## TlCaAl3Si5O16 (space group P-1, No. 2)
r2SCAN+rVV10 results
calculated band gap: 4.98 eV

## CsGe3P3 (space group C2/m, No. 12)
HSE06 results
calculated band gap: 1.79 eV